With LC-ωPBE-D3(BJ)/SMD//B3LYP-D4, we obtain for OH⁻ attack on a GeH2(SiH3)-SiH3 cluster representing SiGe with Ge–Si bond rupture in aqueous medium (with 3 extra water molecules treated explicitly, 1 mol L⁻¹ etchant, direct pathway involving no adduct) (remark: this method missed its lab check; ωB97M-V's barriers for Ge and SiGe are far above those from measured etch rates) an activation free energy at 25 °C (largest rise from the reactants or any earlier minimum) of 135.7 kJ mol⁻¹ and a log10(k_Eyring/s⁻¹) per bond at 25 °C with 1 mol/L etchant of -11.0.
With PBEsol on HSE06 geometries, we obtain for platinum on a lattice site (Pt_Si) in Si (charge +1, spin 1/2, about C3v symmetry, nucleus: Si with 4 Si at 2.35 to 2.37 Å, 6.04 Å from the atom with the most spin, mean of 3 alike) (remark: the isotropic part lacks core polarization) a ²⁹Si isotropic hf coupling (Axx + Ayy + Azz)/3 of -21.8 MHz and a ²⁹Si dipolar hyperfine coupling T (A∥ = a_iso + 2T) of -4.63 MHz.
With transition-state theory on rev-vdW-DF2//r²SCAN+rVV10, we obtain for the reaction O-H* + Hf(MeCp)2Me2 → O-Hf(MeCp)2Me* + CH4 (Hf(MeCp)2Me2 = dimethylbis(methylcyclopentadienyl)hafnium) at a full inhibitor layer of (dimethylamino)trimethylsilane (bound by SiMe3(NMe2) + H* → SiC3H9* + C2H7N; 2.5 per nm²) on amorphous HfO2 surface with an OH density of 6.7 nm⁻² (1.19 nm² supercell, gas pressure 10 Pa) (remark: not checked against measurements; a surface atom is drawn up, over an unknown barrier; an unconfirmed saddle; one patch of a glass that a learned potential made; with estimated vibrations) an Ea(from adsorbed state, 250 °C) in the Arrhenius rate law of 2.27 eV, a log10 k_fwd (k_fwd in s⁻¹, adsorbed reactant) at 250 °C of -10.6, a log10 kr (reverse reaction, kr in s⁻¹) at 250 °C of -15.3 and a log10 of the reaction probability per impingement at T = 250 °C of -23.7.
With r²SCAN+rVV10, we obtain for (3-aminopropyl)triethoxysilane adsorbed on amorphous SiO2 surface with an OH density of 4.1 nm⁻² (surface cell area 1.45 nm²) (remark: not checked against measurements; one patch of a glass that a learned potential made; the slab has a lower form) an adsorption energy for molecular (undissociated) adsorption, negative if favourable of -1.75 eV.
Calculations on bis(ethylcyclopentadienyl)ruthenium adsorbed on a full inhibitor layer of hexafluoroacetylacetone (enol) (bound by Hhfac + NH2* → C5HO2F6* + NH3; 1.7 per nm²) on amorphous Si3N4 with 4.3 NH2 and 4.3 NH per nm² (1.16 nm² cell) with transition-state theory on HSE06-D3(BJ)//r²SCAN+rVV10 (remark: not checked against measurements; one patch of a glass that a learned potential made; the slab has a lower form; with estimated vibrations) yield a log10 of the molecular desorption rate constant in s⁻¹ at 150 °C of 12.6.
With ωB97X-D3(BJ), we obtain for gaseous Si(NMe2)2(OMe)⁻ (singlet, anion of: bis(dimethylamido)(methoxo)silicon) a zero-point energy of 5.601 eV.
Calculations on AlN in the NaCl (B1) structure containing 16.7% scandium on the metal sites (stress-free, Al40Sc8N48 SQS supercell, one configuration) with r²SCAN+rVV10 yield a unit-cell dimension a of 4.127 angstrom.
With harmonic transition-state theory on optB88-vdW//rev-vdW-DF2, we obtain for the reaction Ta((CH3)3CN)(N(CH3)2)2* → Ta(N(CH3)2)2* + (CH3)3CN* on N-terminated ε-TaN(10-11) (remark: the same calculation in rev-vdW-DF2 missed its lab check on barriers; the saddle has no imaginary mode on a rigid slab) a log10 of the forward rate coefficient in s⁻¹ at 200 °C of 1.0, a log10 of the forward rate coefficient in s⁻¹ at 300 °C of 3.0, a log10 of the forward rate coefficient in s⁻¹ at 400 °C of 4.4 and a log10 of the reverse rate coefficient in s⁻¹ per surface site at 300 °C, for unit coverages of the reacting species of 2.8.